Computed values

1. ZrIr₃(110)/Sb₂S₃(100): r²SCAN+rVV10 shortest nearest-neighbour distance across the interface 2.28 Å, interface dipole barrier -0.01 eV
2. TaB₂(101̄2)/MgF₂(110): r²SCAN+rVV10 shortest nearest-neighbour distance across the interface 2.18 Å, interface dipole barrier 0.11 eV
3. Fm-3m LaSb(100) on Pmc21 InGaN2(010) [wurtzite (10-10)]: r²SCAN+rVV10 shortest nearest-neighbour distance across the interface 2.16 Å, interface dipole barrier -0.48 eV
4. V₃Sb(110)/Ga₂AsP(100) [zincblende (110)]: r²SCAN+rVV10 shortest nearest-neighbour distance across the interface 2.31 Å, interface dipole barrier -1.11 eV
5. P4/mbm V3B2(100) on P3121 GeO2(10-10): r²SCAN+rVV10 shortest nearest-neighbour distance across the interface 1.85 Å, interface dipole barrier -2.03 eV
6. NdSb(100)/BPO₄(100): r²SCAN+rVV10 shortest nearest-neighbour distance across the interface 2.68 Å, interface dipole barrier 0.79 eV
7. Sn(100)/MnF₂(101): r²SCAN+rVV10 shortest nearest-neighbour distance across the interface 2.64 Å, interface dipole barrier -0.19 eV
8. YGe(001)/ZrS₃(001): r²SCAN+rVV10 shortest nearest-neighbour distance across the interface 2.27 Å, interface dipole barrier -1.49 eV